DFT results

Compound, Symmetry, System, Theory, Remark, Interstitial B–vacancy binding energy without zero-point correction (positive = attractive) [eV], "Energy released when the vacancy captures an interstitial B atom (positive if exothermic, with r²SCAN zero-point correction) [eV]"
cubic vanadium metal, Im-3m, "one boron atom captured by a single vacancy, nearest neighbors of B: 14 V", PBEsol on rescaled r2SCAN geometries, "not checked against measurements; run without spin, though r2SCAN would give the crystal moments", 2.51, 2.57